Computed values

Calculations on molybdenum interstitial migration in orthorhombic titanium monosilicide (TiSi) (space group #62) (axes b < c < a) with r²SCAN yield a Bader charge on Mo in the most stable configuration of -0.39 e, a Mo magnetic moment in the lowest-energy configuration of 0 μ_B, a relaxation volume in the lowest-energy state of 25.5 Å^3, a shortest Mo-Si distance in the lowest-energy state of 2.35 Å and a shortest Mo-Ti distance in the lowest-energy state of 2.49 Å.

Calculations on a surface O atom (bonded to H and 2 Al, and to Hf of the adsorbate; donating 2 H bonds to O; level with the adsorbate-free surface's top heavy atom) beside the adsorbed product of the step O-H* + HfI4 → O-HfI3* + HI on hydroxylated α-Al<sub>2</sub>O<sub>3</sub>(0001) termination with 15.3 μ-OH/nm² (coverage 0.73 per nm²) with r2SCAN on r2SCAN+rVV10 geometries (remark: the product may have lower forms) yield an atoms-in-molecules (AIM) charge on O in the ground state of -1.50 e and a final-state Bader charge of O, including the core-hole charge of -1.11 e.